Calculated properties

crystal & symmetry & case & functional & remark & result \\
\hline
super-Cmcm indium(III) antimonide & - & Sc_In (site 1 of 2), 1-in-12 replacement & DFT-PBEsol & - & cell parameter a 5.952 Å; b-axis lattice constant 6.253 Å; c 17.27 Å; average distance from the impurity site to the 8 nearest atoms 3.140 Å; relative variation of the volume per atom -1.127 % \\
cubic PtIrSi & F-43m & - & r2SCAN+D3(BJ)-ATM & doubtful: it includes the strain energy of another functional's geometry & enthalpy of formation -0.74 eV atom⁻¹ \\
(110)-oriented tetragonal CsCl2 surface & I4/mmm & film thickness 10.0 Å & EV93 & - & theoretical band gap 2.91 eV \\
Ba2LuScAu2Te6 & C2/m & - & DFT-PBEsol & - & average distance from Sc to its 6 nearest neighbors 2.965 Å; average distance from Lu to its 6 nearest neighbors 3.051 Å \\
(100)-oriented tetragonal AlIn2PAs2 surface & I-4m2 & film thickness 8.3 Å & DFT-r2SCAN & - & E_surf 0.70 J m⁻² \\
orthorhombic Zn4Mg3O7 & Imm2 & neutral V_Zn (site 2 of 2), supercell of 28 atoms & MS1 & - & net spin magnetic moment per cell 2 Bohr magnetons; largest atomic spin magnetic moment 0.390 Bohr magnetons \\
Zr2Ti4TaMoGe4 & I4mm & - & PET-MAD-S 1.6 (machine-learned potential) & - & VRH shear modulus G 50.14 GPa; modulus of elasticity (Hill average) 133.7 GPa; largest normal-mode wavenumber at the simulation cell's Brillouin-zone center 359.4 cm⁻¹; alloy formation enthalpy from the P4mm parent compounds ZrTi2TaGe2 and ZrTi2MoGe2 -1.057 meV/atom; ν_H 0.333; aggregate compressional wave velocity V_P 5.098 km s⁻¹ \\
Hf3TiS2Se6 & C2/m & sheet, 1 layer & DFT (LDA) & doubtful: it includes the strain energy of another functional's geometry & enthalpy of formation -1.35 eV atom⁻¹ \\
(0001)-oriented hexagonal InZn3Ag3 surface & P63/m & film thickness 4.6 Å & DFT-HSE06 & - & work function 4.21 eV \\
tetragonal europium hydride bromide & P4/nmm & Na_Eu, with 25% sodium & DFT-HSE06 & - & theoretical widest DOS gap near the Fermi level E_F 2.559 eV; theoretical HOMO-LUMO gap 0.000 eV; net spin magnetic moment per cell 20 Bohr magnetons; largest atomic spin magnetic moment 6.597 Bohr magnetons \\
tetragonal magnesium silicide & P4/nmm & neutral V_Si, in the magnesium-rich limit, using a cell of 24 atoms & MACE-MPA-0 (machine-learned potential) & - & formation energy E_f 0.83 eV \\
(11-20)-oriented trigonal ordered AlP0.75As0.25 surface & P3m1 & film thickness 7.8 Å & DFT-HSE06 & - & theoretical smallest direct gap 2.565 eV \\
Ti2NbSn & P4/mmm & neutral Nb vacancy, 32-atom cell, from the pure elements & PET-OMAD-S (machine-learned potential) & - & formation energy E_f 1.47 eV \\
AlB2-type TiB2 & P6/mmm & In substituting for Ti, 1 in 8 & DFT-PBEsol & - & DOS within ~0.4 eV of E_F 0.160 states/eV per atom \\
triclinic BiSbAsP & P1 & - & DFT-PBEsol & - & alloy formation enthalpy from the Pm parent compounds BiSbAs2 and BiSbP2 5.383 meV/atom \\
cubic V4N & Pm-3m & - & DFT-PBEsol & - & DOS within ~0.4 eV of E_F 1.159 states/eV per atom; C11 298.2 GPa; C12 218.6 GPa; C44 -11.73 GPa \\